DFT results

At the r2SCAN level, Pt_i diffusion in corundum (Al2O3) (path: the lowest for long-range travel, charge +2) (remark: a change of spin could lower the barrier; a rival form or path lies close; the supercell may bias an open shell's anisotropy; not checked against measurements) shows a dE_m/dε for in-plane biaxial strain, (001) plane (ε > 0 in tension) of 48 meV/%, a lower limit over orientations of the slope of hopping barrier versus tensile strain, uniaxial loading along [100] of -32 meV/% and a maximum strain derivative of the migration barrier over orientations, uniaxial stress along [100] (tensile strain positive) of 72 meV/%.